First-principles data

gas-phase adduct of Co(CO)3 with NH3 preceding oxidative addition to form CoH(NH2)(CO)3, spin multiplicity 2
functional: PW6B95-D3(BJ)//ωB97X-D3(BJ)
remark: not checked against measurements
relative enthalpy at 298 K (vs. separated reactants): -59.0 kJ mol⁻¹

ligand-exchange intermediate for WOF4(g) + Al(CH3)3(g) → WO(CH3)F3(g) + Al(CH3)2F(g), singlet state, after bond formation but before bond cleavage
functional: PBE0-D3(BJ)//ωB97X-D3(BJ) (ωB97X-V for some structures)
remark: not checked against measurements
relative enthalpy at 298 K (vs. separated reactants): -67.7 kJ mol⁻¹

reactant complex of the gas-phase reaction MoO2Br2 + Si(OH)(CH3)(OSiH3)2 → MoO2(OSi(CH3)(OSiH3)2)Br + HBr, singlet; second reactant: a molecular model of a silanol beside a methyl; surface modeled: a low-k organosilicate
functional: r2SCAN-D4//ωB97X-D3(BJ)
remark: not checked against measurements
relative enthalpy at 298 K (vs. separated reactants): -40.7 kJ mol⁻¹

the reactant complex of the gas-phase ligand exchange Ni(CH2CHCH2)2 + Al(CH3)3 → Ni(CH2CHCH2)(CH3) + Al(CH2CHCH2)(CH3)2, singlet
functional: r2SCAN-D4//ωB97X-D3(BJ)
remark: not checked against measurements
relative enthalpy at 298 K (vs. separated reactants): -31.6 kJ mol⁻¹

an intermediate of the gas-phase ligand exchange NiCp2 + Al(CH3)3 → Ni(CH3)Cp + Al(CH3)2Cp, triplet, with both the old and the new bonds
functional: r2SCAN-D4//ωB97X-D3(BJ)
remark: not checked against measurements
relative enthalpy at 298 K (vs. separated reactants): 6.1 kJ mol⁻¹

product complex for the gas-phase ligand-exchange reaction MoF5 + SiH2Cl2 → MoClF4 + SiH2ClF, spin multiplicity 2
functional: PW6B95-D3(BJ)//ωB97X-D3(BJ)
remark: not checked against measurements
relative enthalpy at 298 K (vs. separated reactants): -74.6 kJ mol⁻¹

product complex that precedes separation into SiCl2(NH2)(CH2CH2CH3) and SiCl(OSiH3)3 in the vapor-phase SiCl3(CH2CH2CH3) + Si(NH2)(OSiH3)3 reaction, singlet; second reactant: a molecular model of an amino group on oxide; surface modeled: silicon oxynitride
functional: ωB97M-V//ωB97X-D3(BJ)
remark: not checked against measurements
relative enthalpy at 298 K (vs. separated reactants): -30.9 kJ mol⁻¹

ligand-exchange intermediate for TiBr4(g) + AlH(CH3)2(g) → TiHBr3(g) + Al(CH3)2Br(g), singlet state, after bond formation but before bond cleavage
functional: PW6B95-D3(BJ)//ωB97X-D3(BJ)
remark: not checked against measurements
relative enthalpy at 298 K (vs. separated reactants): -89.4 kJ mol⁻¹

gas-phase adduct of CuCl with HCl preceding oxidative addition to form CuHCl2, 2S+1 = 1
functional: PW6B95-D3(BJ)//ωB97X-D3(BJ)
remark: not checked against measurements
relative enthalpy at 298 K (vs. separated reactants): -76.1 kJ mol⁻¹

the reactant complex of the gas-phase reaction MoO2Br2 + SiH3OH → MoO(OSiH3)(OH)Br2, singlet; second reactant: a molecular model of a lone silanol, in its smallest model; surface modeled: silica
functional: ωB97M-V//ωB97X-D3(BJ)
remark: not checked against measurements
relative enthalpy at 298 K (vs. separated reactants): -35.0 kJ mol⁻¹

the reactant complex of the gas-phase insertion MoH2Cp2 + SiF2 → MoH(SiHF2)Cp2, singlet
functional: ωB97M-V//ωB97X-D3(BJ)
remark: not checked against measurements
relative enthalpy at 298 K (vs. separated reactants): -45.9 kJ mol⁻¹

product complex that precedes separation into Si(OH)(OSiH3)3 and CH3CH2SCH3 in the vapor-phase CH3CH2SH + Si(OCH3)(OSiH3)3 reaction, singlet; second reactant: a molecular model of a methoxy group; surface modeled: silica
functional: r2SCAN-D4//ωB97X-D3(BJ)
remark: not checked against measurements
relative enthalpy at 298 K (vs. separated reactants): -81.8 kJ mol⁻¹

the reactant complex of the gas-phase abstraction Ru(EtCp)2 + CH3 → Ru(cyclo[C(CHCH3)CHCHCHCH])(EtCp) + CH4, doublet
functional: ωB97M-V//ωB97X-D3(BJ)
remark: not checked against measurements
relative enthalpy at 298 K (vs. separated reactants): -5.4 kJ mol⁻¹

the product complex of the gas-phase ligand exchange IrCl3 + BH3 → IrHCl2 + BH2Cl, triplet
functional: r2SCAN-D4//ωB97X-D3(BJ)
remark: not checked against measurements; strong spin-orbit coupling is left out
relative enthalpy at 298 K (vs. separated reactants): -178.0 kJ mol⁻¹

product complex of the gas-phase protolysis Ni(CH2CHCH2)Cp + CH3OH → Ni(CH2CHCH2)(CH3O) + CpH, 2S+1 = 1
functional: PBE0-D3(BJ)//ωB97X-D3(BJ)
remark: not checked against measurements
relative enthalpy at 298 K (vs. separated reactants): 61.5 kJ mol⁻¹

gas-phase adduct of Ni(CO)3 with NH3 preceding oxidative addition to form NiH(NH2)(CO)3, 2S+1 = 1
functional: PW6B95-D3(BJ)//ωB97X-D3(BJ)
remark: not checked against measurements
relative enthalpy at 298 K (vs. separated reactants): -47.4 kJ mol⁻¹